First-principles data

When Sb substituting for Ge (site 1 of 5) in SnGe [Cm] (1 in 15) is calculated with DFT-PBEsol, the DOS within ~0.4 eV of EF is 0.209 states/eV per atom.

When beta-MoSi2 (11-20) (t_film = 3.8 Å) is calculated with DFT-PBE (remark: doubtful: it includes the strain energy of another functional's geometry), the E_surf is 2.1 J/m².

We ran PET-OMat-S (machine-learned potential) on RuNiSi2 [P21] and found that its average volume per atom is 12 Å3/atom.

We ran DFT-PBEsol on CoNi3Si2 (010) [P21/m] (t_film = 5.5 Å) and found that its DOS within ~0.2 eV of EF is 0.785 states/eV per atom.